First-principles data

Formula & Symmetry & Case & Method & Result \\
\hline
trigonal RbAgTiF6 & #149 & - & DFT (r2SCAN) & calculated energy band gap 2.99 eV \\
trigonal MgCdZnO3 & #156 & at 15 GPa & DFT (r2SCAN) & lattice parameter a 3.185 Å; c-axis lattice parameter 8.194 Å; ρ 5.770 g/cm^3; avg. NN distance rNN 1.938 Å; distance from cadmium to the closest atom in its first coordination shell 2.118 Å; longest Cd bond length in the first coordination shell 2.126 Å \\
cubic SrHe2TiF6 & #225 & - & DFT (r2SCAN) & ρ 2.711 g/cm^3; avg. NN distance rNN 2.161 Å; lattice parameter a 8.576 Å; average distance from the Sr site to its 6 nearest neighbors 2.417 Å \\
trigonal ZrSSe & #156 & - & r²SCAN+D3(BJ) & lowest zone-centre optic mode frequency (negative when imaginary) 22.50 cm⁻¹ \\